{"compound": "F atom loss from gas-phase TaHF4⁻ to give TaHF3⁻", "method": "ωB97M-V//ωB97X-D3(BJ)", "remark": "not checked against measurements", "E_diss at 0 K [eV]": 5.98}
{"compound": "RuF5(a) → RuF4(a) + F(a) on the Al-terminated (100) face of RuAl", "method": "optB88-vdW//rev-vdW-DF2", "remark": "this method puts whole depositions too far uphill", "reaction energy with each species adsorbed separately [eV]": -1.89}
{"compound": "amorphous In-Ga-Zn oxide (In:Ga:Zn = 3:1:2)", "system": "O atom (bonded to 4 In at 2.15 to 2.34 Å), defect-free, quenched sample 7", "method": "LAK on r²SCAN geometries", "remark": "such values missed their lab check; a learned potential made the glass", "¹⁷O QCC (C_Q) [MHz]": -1.53}
{"compound": "NO/a-SiO2 with 4.1 surface Si-CH3 groups per nm²", "system": "molecular adsorbate, areal density 0.69 nm⁻²", "method": "RPBE-D3//r²SCAN+rVV10", "remark": "not checked against measurements; one small patch, and a learned potential made the glass; at best metastable, as a reacted form is lower in r2SCAN+rVV10", "binding energy to the surface (negative if bound) [eV]": -0.16}